alpha-gallium nitride, Li-F pair (Li_Ga–Fᵢ), charge -2, spin 1/2, about Cs symmetry, nucleus: Ga with 4 N at 1.95 to 1.97 Å, 2.66 Å from the atom with the most spin; PBEsol on HSE06 geometries; quadrupole coupling eQVzz/h of ⁶⁹Ga 6.11 MHz; net spin on the atom (in its Voronoi cell) 0.002 electrons
beta-gallium oxide (space group No. 12), substitutional W impurity at the Ga site (W_Ga), charge +1, spin 1, on the Ga site with 6 O at a mean 2.00 Å, about C1 symmetry, nucleus: Ga with 6 O at 1.91 to 2.14 Å, 3.16 Å from the atom with the most spin; PBEsol on HSE06 geometries; quadrupole coupling eQVzz/h of ⁶⁹Ga 11.9 MHz; net spin on the atom (in its Voronoi cell) 0.016 electrons